Computed values

Al3As2InSb2 [P3m1, #156], (11-20) surface plane, 4.2 Å film by optB88-vdW => electron affinity 3.90 eV
F4NaV [P21/c, #14], (001) surface plane, 7.3 Å film by HSE => electron affinity 3.08 eV
H4PdRb2 [P42/mnm, #136], (100) surface plane, 14.5 Å film by r²SCAN => electron affinity 1.39 eV
ClOSc, I on the Cl site in a sheet, 1 in 8 by r²SCAN (remark: doubtful) => electron affinity 3.83 eV
GdO4Ru [P21/c, #14], (001) surface plane, 3.6 Å film by r²SCAN (remark: not the ground state) => electron affinity 4.28 eV
Mo2STe3 [C2/m, #12], nanosheet, 1 layer by r²SCAN (remark: doubtful) => electron affinity 4.21 eV
Cs2TeI4 [I4/mmm], (101) surface, 19.3 Å film by r2SCAN+D3(BJ)-ATM => electron affinity 3.33 eV
CuS2Sb [C2/c, #15], (110) surface plane, 4.9 Å film by GGA-PBEsol => electron affinity 4.32 eV; vs experiment: CuS2Sb (phase not stated): electron affinity = 3.43 eV (measured ionisation energy minus 300 K indirect gap, XPS and optical absorption)
HfS2 [R-3m, #166], nanosheet, 2 layers by HSE06+D3 => electron affinity 4.99 eV
AgNbSe3 [Cmcm, #63], (100) surface plane, 3.5 Å film by GAM => electron affinity 4.83 eV
ClLi [P42/mnm, #136], (101) surface plane, 10.1 Å film by LDA => electron affinity 2.14 eV
Bi2Sb2Se3Te3 [P2/m], sheet, 1 layer by LDA => electron affinity 5.19 eV
O4SeSr [Cmcm, #63], (100) surface plane, 11.2 Å film by HSEsol => electron affinity 2.77 eV
anti-CdCl2-type Cs2O, (11-20) surface plane, 12.4 Å film by r²SCAN => electron affinity 0.99 eV; vs experiment: Cs2O (R-3m): electron affinity = 0.6 eV
In3AsS3 [Cm], (010) surface, 4.0 Å film by r2SCAN+rVV10 => electron affinity 4.18 eV
Hf2SSe5Sn [Cm, #8], nanosheet, 2 layers by r2SCAN+D3(BJ) => electron affinity 5.68 eV
AuKTe2 [P4/mbm, #127], (100) surface plane, 4.0 Å film by GGA-PBEsol => electron affinity 4.00 eV
CdMgSTe [R3m, #160], (11-20) surface plane, 6.5 Å film by GGA-PBEsol => electron affinity 3.68 eV
CaCuSb [P63/mmc, #194], (11-20) surface plane, 6.6 Å film by HSE03+SOC => electron affinity 3.51 eV
Mg3ZnO4 [P4/nmm], (100) surface, 4.5 Å film by r²SCAN => electron affinity 3.32 eV
Cl6Cu2Sn [R-3, #148], nanosheet, 1 layer by LDA => electron affinity 5.27 eV
ceria (CeO2) [Fm-3m], (111) surface, 6.2 Å film by GGA-PBEsol => electron affinity 4.34 eV; vs experiment: CeO2 (Fm-3m): electron affinity = 4 eV (from conduction band minimum versus vacuum)
AgAuBr4Cl2Cs2 [I4/mmm, #139], (100) surface plane, 11.3 Å film by HSE => electron affinity 4.93 eV
WMoS2Te2, Se substituting for S (next to 1 Mo and 2 W) in a sheet, 1 in 12 by rev-vdW-DF2 (remark: doubtful) => electron affinity 3.55 eV
ZnSnPSb [Cc], (010) surface, 8.4 Å film by r²SCAN => electron affinity 4.39 eV
MgSb2Sn [I-42d, #122], (110) surface plane, 6.9 Å film by LDA => electron affinity 4.69 eV
CdPb2Se3 [P-3m1, #164], (10-10) surface plane, 14.6 Å film by HSE12 => electron affinity 3.61 eV
Ga4N2PAs [Cm], (010) surface, 8.8 Å film by MS-B86bl => electron affinity 4.32 eV
Cd4HgSTe4 [R3m, #160], (11-20) surface plane, 4.5 Å film by LDA => electron affinity 3.69 eV
Hf2O6Ti [P42/mnm, #136], (001) surface plane, 14.0 Å film by r2SCAN+D3(BJ) => electron affinity 1.89 eV
Cs2PdSb2 [Cmcm, #63], (010) surface plane, 22.6 Å film by LAK => electron affinity 1.39 eV
InAl2As3 [Cc], (010) surface, 12.3 Å film by r2SCAN+D4 => electron affinity 3.98 eV